Simulation summary

r2SCAN+rVV10 on rescaled PBEsol geometries predicts that the step running along the [010] direction on the (100) facet of platinum (Pt) in Fm-3m, no. 225 (no reconstruction, monolayer-high) (remark: this method missed its lab check; not converged with the slab's thickness or the k-mesh; sensitive to numerical error, as the lowest step costs so little) has a ratio of step energies (this one's per length to that of the step along [011]) of 4.31.